DFT results

When a shorted capacitor of polar (Pca21) Hf0.5Zr0.5O2 (001) between N-ended TiN(111) electrodes (8 cation planes thick, ordered alloy, rock-salt TiN strained to fit the film, abrupt single-domain model, polarization counted from cubic fluorite, with 1 O added for each outermost cation at its top interface, at the top electrode) is calculated with TASK on r2SCAN+rVV10 geometries (remark: the same calculation in r2SCAN+rVV10 missed its lab check; an electrode reconstructed; sensitive to spin; includes any change in the interface's bonding), the change in electron Schottky barrier height on polarization reversal (P away from minus toward the electrode) is 1.66 eV.

When a short-circuited RuAl(110)/wurtzite ZnO(0001)/RuAl(110) capacitor (thickness = 8 cation planes, misfit strain applied to the CsCl-type RuAl electrodes, abrupt interfaces and a single domain assumed) is calculated with RPBE on r2SCAN+rVV10 geometries (remark: the same calculation in r2SCAN+rVV10 missed its lab check; the electrode is strained by up to 6.2%; an electrode reconstructed; carriers spilled into the film in r2SCAN+rVV10, so barriers and fields reflect a pinned band edge, not the interface; includes any change in the interface's bonding), the change in electron Schottky barrier height on polarization reversal (P away from minus toward the electrode) is -1.09 eV.

When a shorted capacitor of wurtzite ZnO (0001) between NiAl(110) electrodes (8 cation planes thick, CsCl-type NiAl strained to fit the film, abrupt single-domain model) is calculated with PBEsol with a finer k-mesh on r2SCAN+rVV10 geometries (remark: the same calculation in r2SCAN+rVV10 missed its lab check; carriers spilled into the film in r2SCAN+rVV10, so barriers and fields reflect a pinned band edge, not the interface; includes any change in the interface's bonding), the change in electron Schottky barrier height on polarization reversal (P away from minus toward the electrode) is -0.88 eV.

When (0001)-oriented wurtzite-type ZnO between N-terminated WN(0001) electrodes at zero bias (thickness = 8 cation planes, misfit strain applied to the NiAs-type WN electrodes, abrupt interfaces and a single domain assumed) is calculated with LDA on r2SCAN+rVV10 geometries (remark: the same calculation in r2SCAN+rVV10 missed its lab check; an electrode reconstructed; a band edge is near the Fermi level in r2SCAN+rVV10, so carriers may spill into the film; includes any change in the interface's bonding), the change in electron Schottky barrier height on polarization reversal (P away from minus toward the electrode) is -0.26 eV.

We ran r2SCAN+rVV10 on the Pt(111)/w-Al0.67Sc0.33N(0001)/Pt(111) capacitor in short circuit (8 cation planes thick, ordered alloy with zigzag chains of the rarer cation, fcc Pt strained to fit the film, abrupt single-domain model, with Al in place of the metal of the electrode's first plane at its top interface, at the bottom electrode) (remark: this method missed its lab check; an electrode reconstructed; includes any change in the interface's bonding) and found that its change in electron Schottky barrier height on polarization reversal (P away from minus toward the electrode) is -0.43 eV and its λ_eff is -0.018 Å.

We ran LDA on r2SCAN+rVV10 geometries on (0001)-oriented wurtzite-type Zn0.67Mg0.33O between Ti(0001) electrodes at zero bias (8 cation planes across the film, ordered cation sublattice with zigzag chains of the minority species, film's in-plane lattice imposed on hcp Ti, no domain walls) (remark: the same calculation in r2SCAN+rVV10 missed its lab check; an electrode reconstructed; an interface reacted; a band edge is near the Fermi level in r2SCAN+rVV10, so carriers may spill into the film; includes any change in the interface's bonding) and found that its change in electron Schottky barrier height on polarization reversal (P away from minus toward the electrode) is -0.21 eV.

When a shorted capacitor of polar (Pca21) Hf0.5Zr0.5O2 (001) between Mo-ended MoN(0001) electrodes (8 cation planes thick, ordered alloy, NiAs-type MoN strained to fit the film, abrupt single-domain model, polarization counted from cubic fluorite) is calculated with PBEsol on r2SCAN+rVV10 geometries (remark: the same calculation in r2SCAN+rVV10 missed its lab check; the electrode is strained by up to 8.1%; includes any change in the interface's bonding), the change in electron Schottky barrier height on polarization reversal (P away from minus toward the electrode) is -0.92 eV.

When (001)-oriented polar orthorhombic HfO2 (space group Pca2_1) between short-circuited (110)-oriented tungsten electrodes (monodomain film of 8 cation layers, body-centered cubic tungsten strained to match it, abrupt interfaces, cubic fluorite as the nonpolar reference) is calculated with r2SCAN+rVV10 (remark: this method missed its lab check; includes any change in the interface's bonding), the change in electron Schottky barrier height on polarization reversal (P away from minus toward the electrode) is -0.48 eV and the λ_eff is -0.036 Å.

We ran PBEsol on r2SCAN+rVV10 geometries on a zero-bias junction of FE Hf0.5Zr0.5O2(001) (Pca2_1) with Ta-terminated TaN(111) on both sides (8 cation planes thick, ordered alloy, rock-salt TaN strained to fit the film, abrupt single-domain model, polarization counted from cubic fluorite, with 1 O removed for each outermost cation at its top interface, at the top electrode) (remark: the same calculation in r2SCAN+rVV10 missed its lab check; an electrode reconstructed; includes any change in the interface's bonding) and found that its change in electron Schottky barrier height on polarization reversal (P away from minus toward the electrode) is 0.84 eV.

We ran r2SCAN+rVV10 on the short-circuited Pt/o-Hf0.5Zr0.5O2/Pt heterostructure (polar Pca2_1 phase, all layers (111)-oriented) (6 cation planes thick, ordered alloy, fcc Pt strained to fit the film, abrupt single-domain model, polarization counted from cubic fluorite, with 1/2 H added for each outermost cation at its top interface, at the top electrode) (remark: this method missed its lab check; an electrode reconstructed; includes any change in the interface's bonding) and found that its change in electron Schottky barrier height on polarization reversal (P away from minus toward the electrode) is -0.08 eV and its λ_eff is -0.011 Å.

When a shorted capacitor of polar (Pca21) Hf0.5Zr0.5O2 (001) between RuAl(110) electrodes (8 cation planes thick, ordered alloy, CsCl-type RuAl strained to fit the film, abrupt single-domain model, polarization counted from cubic fluorite, with 1/2 O added and 1/2 H added for each outermost cation at its top interface, at the top electrode) is calculated with RPBE on r2SCAN+rVV10 geometries (remark: the same calculation in r2SCAN+rVV10 missed its lab check; includes any change in the interface's bonding), the change in electron Schottky barrier height on polarization reversal (P away from minus toward the electrode) is -0.25 eV.

When a metal–ferroelectric–metal stack (P4mm PbTiO3 (001) film, RuAl (001) electrodes with Ru termination, short-circuited) (16 cation planes thick, ending in TiO2 below and PbO above, CsCl-type RuAl strained to fit the film, abrupt single-domain model, at the bottom electrode) is calculated with LDA on r2SCAN+rVV10 geometries (remark: the same calculation in r2SCAN+rVV10 missed its lab check; the electrode is strained by up to 8.0%; carriers spilled into the film in r2SCAN+rVV10, so barriers and fields reflect a pinned band edge, not the interface; includes any change in the interface's bonding), the change in electron Schottky barrier height on polarization reversal (P away from minus toward the electrode) is 0.78 eV.

When a zero-bias junction of FE ZrO2(001) (Pca2_1) with N-terminated TiN(111) on both sides (8 cation monolayers, rocksalt TiN epitaxially strained to the ferroelectric, atomically sharp interfaces, monodomain, P referenced to the Fm-3m fluorite phase) is calculated with LDA on r2SCAN+rVV10 geometries (remark: the same calculation in r2SCAN+rVV10 missed its lab check; an electrode reconstructed; includes any change in the interface's bonding), the change in electron Schottky barrier height on polarization reversal (P away from minus toward the electrode) is -1.53 eV.

We ran PBEsol on r2SCAN+rVV10 geometries on a w-GaN(0001) capacitor with RuO2-terminated SrRuO3(001) electrodes under short-circuit boundary conditions (d = 8 cation planes, cubic perovskite SrRuO3 strained onto the film lattice, single-domain state) (remark: the same calculation in r2SCAN+rVV10 missed its lab check; an electrode reconstructed; an interface reacted; a band edge may be pinned at the Fermi level; includes any change in the interface's bonding) and found that its change in electron Schottky barrier height on polarization reversal (P away from minus toward the electrode) is 1.09 eV.

When (001)-oriented polar orthorhombic HfO2 (space group Pca2_1) between short-circuited (110)-oriented molybdenum electrodes (8 cation planes thick, bcc Mo strained to fit the film, abrupt single-domain model, polarization counted from cubic fluorite, with 1 O removed for each outermost cation at its top interface, at the top electrode) is calculated with RPBE on r2SCAN+rVV10 geometries (remark: the same calculation in r2SCAN+rVV10 missed its lab check; includes any change in the interface's bonding), the change in electron Schottky barrier height on polarization reversal (P away from minus toward the electrode) is 0.93 eV.

When (001)-oriented polar orthorhombic HfO2 (space group Pca2_1) between short-circuited (111)-oriented iridium electrodes (thickness 8 cation planes, fcc-Ir strained in plane to the ferroelectric, atomically sharp interfaces, monodomain, polarization with respect to the cubic fluorite phase) is calculated with RPBE on r2SCAN+rVV10 geometries (remark: the same calculation in r2SCAN+rVV10 missed its lab check; the electrode is strained by up to 6.4%; includes any change in the interface's bonding), the change in electron Schottky barrier height on polarization reversal (P away from minus toward the electrode) is -0.31 eV.

We ran LDA on r2SCAN+rVV10 geometries on a hexagonal wurtzite Al0.67Sc0.33N(0001) slab between the Ti-terminated (111) surfaces of two TiN electrodes shorted together (8 cation planes thick, ordered alloy with zigzag chains of the rarer cation, rock-salt TiN strained to fit the film, single domain, with Al in place of the metal of the electrode's first plane at its top interface, at the bottom electrode) (remark: the same calculation in r2SCAN+rVV10 missed its lab check; the electrode is strained by up to 5.6%; an interface reacted; includes any change in the interface's bonding) and found that its change in electron Schottky barrier height on polarization reversal (P away from minus toward the electrode) is -0.92 eV.

When (001)-oriented polar orthorhombic Hf0.5Zr0.5O2 (space group Pca2_1) between short-circuited (110)-oriented molybdenum electrodes (8 cation planes thick, ordered alloy, bcc Mo strained to fit the film, abrupt single-domain model, polarization counted from cubic fluorite, with Ti in place of the metal of the electrode's first plane at its top interface, at the bottom electrode) is calculated with spin-polarized r2SCAN+rVV10 on geometries relaxed without spin (remark: the same calculation in r2SCAN+rVV10 missed its lab check; a band edge is near the Fermi level in r2SCAN+rVV10, so carriers may spill into the film; electrons in the film probably pin an interface's barrier; includes any change in the interface's bonding), the change in electron Schottky barrier height on polarization reversal (P away from minus toward the electrode) is -0.18 eV.

When a shorted capacitor of tetragonal (P4mm) PbZr0.5Ti0.5O3 (001) between O-ended IrO2(101) electrodes (11 cation planes thick, ending in PbO, ordered alloy, rutile IrO2 strained to fit the film, single domain) is calculated with PBEsol with a finer k-mesh on r2SCAN+rVV10 geometries (remark: the same calculation in r2SCAN+rVV10 missed its lab check; the electrode is strained by up to 5.9%; an interface reacted; includes any change in the interface's bonding), the change in electron Schottky barrier height on polarization reversal (P away from minus toward the electrode) is 0.42 eV.

We ran PBEsol on r2SCAN+rVV10 geometries on a SrRuO3/t-PbTiO3 (P4mm)/SrRuO3 (001) junction with RuO2-terminated electrodes at zero bias (short circuit) (17 cation planes thick, ending in PbO, cubic perovskite SrRuO3 strained to fit the film, abrupt single-domain model, with Ca in place of all the outermost cations at its top interface, at the bottom electrode) (remark: the same calculation in r2SCAN+rVV10 missed its lab check; sensitive to spin; a band edge is near the Fermi level in r2SCAN+rVV10, so carriers may spill into the film; includes any change in the interface's bonding) and found that its change in electron Schottky barrier height on polarization reversal (P away from minus toward the electrode) is 1.06 eV.